When Ni₅Pt (P4/mmm, tetragonal) is calculated with WC, the density of states within about 0.2 eV of the Fermi level is 1.673 states/eV per atom, the spin polarisation near the Fermi level is -74.46 % and the largest spin moment on one atom is 0.708 μB.

When Ru₃Sc₃BP₂ (P6̄2m, hexagonal) is calculated with PBEsol, the density of states within about 0.2 eV of the Fermi level is 0.221 states/eV per atom, the shear modulus (Hill average) is 117.7 GPa, the Young's modulus (Hill average) is 293.2 GPa, the elastic constant C11 is 371.8 GPa, the elastic constant C12 is 121.3 GPa and the elastic constant C13 is 128.8 GPa.